Computed values

Calculations on Mg5InGa6Al3Te20 (C2) with the study of doping limits (r²SCAN, against HSE06's band edges) yield an n-type pinning energy below the CBM of 0.64 eV, a p-type Fermi level limit above E_v of 0.85 eV and a min(n-type doping limit below CBM, p-type doping limit above VBM) of 0.64 eV. Calculations on orthorhombic NbO5P with the study of doping limits (r²SCAN, against HSE06's band edges) yield an n-type pinning energy below the CBM of -0.55 eV. Calculations on triclinic In6Mg6Li6Te17Se (P1, No. 1) with the study of doping limits (r²SCAN, against HSE06's band edges) yield an n-type pinning energy below the CBM of 0.89 eV, a p-type Fermi level limit above E_v of 0.75 eV and a min(n-type doping limit below CBM, p-type doping limit above VBM) of 0.75 eV. Calculations on NaBa4Sb3 (Pnma) with the study of doping limits (r²SCAN+rVV10, against HSE06's band edges) yield an n-type pinning energy below the CBM of -0.11 eV. Calculations on orthorhombic Ag2GeSe2S (Cmc21, No. 36) with the study of doping limits (r²SCAN+rVV10, against HSE06's band edges) yield an n-type pinning energy below the CBM of 0.18 eV, a p-type Fermi level limit above E_v of -0.22 eV and a min(n-type doping limit below CBM, p-type doping limit above VBM) of -0.22 eV. Calculations on GeSi7 (R-3m) with the study of doping limits (r²SCAN, against HSE06's band edges) yield an n-type pinning energy below the CBM of -1.19 eV and a p-type Fermi level limit above E_v of -1.44 eV. With the study of doping limits (r²SCAN+rVV10, against HSE06's band edges), we obtain for tetragonal BeGeSb2 (I-42d, No. 122) an n-type pinning energy below the CBM of 0.01 eV, a p-type Fermi level limit above E_v of -0.41 eV and a min(n-type doping limit below CBM, p-type doping limit above VBM) of -0.41 eV. Calculations on rhombohedral Bi7Na8SbO24 (R3, No. 146) with the study of doping limits (r²SCAN, against HSE06's band edges) yield an n-type pinning energy below the CBM of -1.11 eV. Calculations on Cu2HgGeSeS3 (Cm) with the study of doping limits (r²SCAN, against HSE06's band edges) yield an n-type pinning energy below the CBM of 0.14 eV and a p-type Fermi level limit above E_v of 0.18 eV. With the study of doping limits (r²SCAN, against HSE06's band edges), we obtain for tetragonal CdCu2GeSe4 an n-type pinning energy below the CBM of 0.15 eV and a p-type Fermi level limit above E_v of 0.11 eV. With the study of doping limits (r²SCAN, against HSE06's band edges), we obtain for orthorhombic ordered Mg0.5Zn0.5O (Pmc21, No. 26) an n-type pinning energy below the CBM of -1.14 eV, a p-type Fermi level limit above E_v of 0.26 eV and a min(n-type doping limit below CBM, p-type doping limit above VBM) of -1.14 eV. Calculations on triclinic Ga2Cs2TeSe3 (P1, No. 1) with the study of doping limits (r²SCAN, against HSE06's band edges) yield an n-type pinning energy below the CBM of 0.41 eV.